Simulation summary

Q: What does r2SCAN-D4//ωB97X-D3(BJ) give for the PF2⁻ + Br dissociation channel of electron attachment to an isolated PF2Br molecule (remark: not checked against measurements)?
A: The thermochemical threshold at 0 K is 2.44 eV.

Task: estimate the PBE0-D3(BJ)//ωB97X-D3(BJ) result for the gas-phase dissociative electron attachment e⁻ + Si2H5Cl → SiH3SiHCl + H⁻ (parent molecule: chlorodisilane) (remark: not checked against measurements).
Answer: thermochemical threshold at 0 K 2.97 eV

Q: What does ωB97M-V//ωB97X-D3(BJ) give for the gas-phase dissociative ionization e⁻ + Al(OEt)3 → Al(OEt)2⁺ (rearranged) + OEt + 2 e⁻ (remark: not checked against measurements; a structure keeps a stray imaginary mode)?
A: The thermochemical threshold at 0 K is 11.44 eV.

Task: estimate the r2SCAN-D4//ωB97X-D3(BJ) result for the gas-phase dissociative ionization e⁻ + AsMe2(SMe) → AsMe(SMe) + CH3⁺ + 2 e⁻ (remark: not checked against measurements).
Answer: thermochemical threshold at 0 K 12.47 eV

Task: estimate the PBE0-D3(BJ)//ωB97X-D3(BJ) result for the gas-phase dissociative electron attachment e⁻ + ZrCl3(dmp) → ZrCl3⁻ + dmp (dmp: 3-dimethylaminopropyl) (remark: not checked against measurements; a ground state's spin is unsure).
Answer: thermochemical threshold at 0 K 2.35 eV

Q: What does PBE0-D3(BJ)//ωB97X-D3(BJ) give for the gas-phase EI fragmentation GaOI + e⁻ → [GaI]⁺ + O + 2e⁻ (remark: not checked against measurements)?
A: The thermochemical threshold at 0 K is 12.11 eV.

Task: estimate the CCSD(T)//ωB97X-D3(BJ) result for the gas-phase dissociative electron attachment e⁻ + Si(vinyl)Cl → Si(vinyl)⁻ + Cl (remark: not checked against measurements).
Answer: thermochemical threshold at 0 K 3.39 eV

Q: What does ωB97M-V//ωB97X-D3(BJ) give for NH2⁻ formation from Ir(NH2)2 by gas-phase DEA with loss of neutral Ir(NH2) (remark: not checked against measurements)?
A: The thermochemical threshold at 0 K is 2.92 eV.